Computed values

At the LDA on r2SCAN+rVV10 geometries level, a T-phase (P42/nmc) HfO2 (101) film with 5 layers of metal ions and vacuum on both sides (indexed on a 3.6 × 3.6 × 5.2 Å cell, with 4 × (O added as a peroxide) on each face per 45 Å² cell) (remark: not checked against measurements; the bare film is only metastable; it may have no barrier to the lower form; only metastable) shows an oxygen adsorption energy E_ads per adatom in the peroxo configuration, with respect to the clean film and O2 (exothermic if negative) of 0.161 eV.